DFT results

Within r²SCAN+rVV10, the reaction PH3 → PH2* + H* (with the H going to the surface's N or O, opening one of the surface's Si-N bonds) on NH₂/OH/NH-terminated amorphous Si₂N₂O (1.7, 3.4 and 3.4 groups/nm², respectively) (1.18 nm² cell) (remark: not checked against measurements; its edge-sharing tetrahedra may be unusually reactive; one patch of a glass that a learned potential made; the slab has a lower form) is found to have a reaction energy before product desorption, relative to the separated reactants of 0.18 eV.